DFT (PBEsol) run on AlNbO4 [Cmmm], -1.5% [100] uniaxial strain finished: frequency of the lowest Γ-point optical mode (negative values denote imaginary frequencies) = -96.29 cm^-1
HSE06 hybrid DFT run on SrGa2O4 [Pnma], on the lattice of SrAl2O4 (remark: without LO-TO splitting) finished: ω_max(Γ) = 706 cm^-1
HSE06 hybrid DFT run on hexagonal CdS, +3% [0001] uniaxial strain, lateral dimensions fixed finished: calculated energy gap = 1.85 eV [experimental value: unstrained CdS (P63mc): band gap = 2.4 eV (bulk)]
HSE06 hybrid DFT run on Mg2Pd3Zn [P4/mmm] finished: frequency of the lowest Γ-point optical mode (negative values denote imaginary frequencies) = 80.63 cm^-1
vdW-DF3-opt1 run on AgAlTe2 [P42/m] finished: frequency of the lowest Γ-point optical mode (negative values denote imaginary frequencies) = 14.11 cm^-1
HSE06 hybrid DFT run on Ba2HgAsSb [P21/m] finished: K0 = 28 GPa
optB88-vdW run on Al4CN2O [I-42m], 3 GPa finished: mean atomic volume = 11.0 Å3/atom
SevenNet-l3i5 (machine-learned potential) run on Hf3NbCN3 [Pm-3m] finished: frequency of the lowest Γ-point optical mode (negative values denote imaginary frequencies) = 109.9 cm^-1